First-principles data

crystal; system; theory; remark; ¹⁷O quadrupolar coupling constant C_Q [MHz]
am-InGaZnO4; "O atom (bonded to 1 In and 2 Ga; 3.49 Å from the defect) at interstitial H (charge -1; as a hydroxyl; nearest metals In at 2.6 Å, Zn at 2.6 Å, Ga at 2.7 Å, In at 2.7 Å and In at 2.7 Å)"; HSE06 on r2SCAN geometries; "such values missed their lab check; a learned potential made the glass; metals trap two of the electrons, and in HSE06 such forms are almost never as stable as charge +1"; -4.09